CuHg2InSe4 in I-42m, tetragonal, temperature: 300; HSE06 (remark: k-mesh untested); largest principal value of the lattice thermal conductivity tensor at 300 K (HSE06, phonon BTE) 1.63 W/(m K); average lattice thermal conductivity without isotope scattering at 300 K from the Boltzmann transport equation using HSE06 1.48 W/(m K); lattice contribution to the a-axis thermal conductivity at 300 K (HSE06 + BTE) 1.63 W/(m K); κ_ph,b (300 K, HSE06 BTE) 1.63 W/(m K); HSE06 lattice thermal conductivity κ_lat in the c direction at 300 K from the phonon Boltzmann equation 1.17 W/(m K)
Cs4FeGa3S8 in P1, triclinic; r2SCAN; density ρ 3.48 g/cm3; ΔE vs. competing phases 33 meV atom⁻¹; E_coh 3.65 eV atom⁻¹
Y5AlS4 in I4/m, tetragonal; r2SCAN; B_0 82 GPa
RuAuBe2 in Fm-3m, cubic; r2SCAN+rVV10; ΔH_f -0.3 eV atom⁻¹
MgCdSe2 in P-4m2, temperature: 300; HSE06; largest principal value of the lattice thermal conductivity tensor at 300 K (HSE06, phonon BTE) 8.70 W/(m K); average lattice thermal conductivity without isotope scattering at 300 K from the Boltzmann transport equation using HSE06 8.51 W/(m K); relative weight of the four-phonon channel in the scattering of phonons that carry heat, from HSE06-based Boltzmann transport at 300 K 19.2 %; cutoff MFP giving half of the total lattice thermal conductivity at 300 K by the BTE with the HSE06 hybrid functional 95.3 nm; lattice contribution to the a-axis thermal conductivity at 300 K (HSE06 + BTE) 8.70 W/(m K); κ_ph,b (300 K, HSE06 BTE) 8.70 W/(m K)
lead tetroxide (Pb3O4) in Pbam, orthorhombic; an optimally tuned hybrid (PBE-based); tuned short-range exact-exchange mixing parameter 15.6 %; spatial spread of the Wannier orbital on which the hybrid functional is tuned 2.27 Å²
Ni2Si3 in P63/mmc, hexagonal, (10-10) surface, no spin; r2SCAN; electron work function 4.9 eV
BaMg5Au3 in Cmcm, (113) surface; r2SCAN; surface energy γ 0.7 J m-2